Computed values

cubic Laves phase HfFe2 / HSE06 / theoretical band-gap energy 0.0 eV
monoclinic K2Li2ThS4 (C2/m, No. 12) / HSE06 / theoretical band-gap energy 3.5 eV
SrCdTi2O6 (C2/c) / r²SCAN / theoretical band-gap energy 3.7 eV
Li2MnF4 (P4322) / HSE06 / theoretical band-gap energy 5.4 eV